CaCu5-type SrCu5, -3% (0001) biaxial strain, out-of-plane dimension fixed by PBEsol => softest optical mode frequency at q = 0 (negative if unstable) 89.15 cm-1
ScGeBi3Se7 (P3m1) by r²SCAN+rVV10 => ΔEf -0.69 eV/atom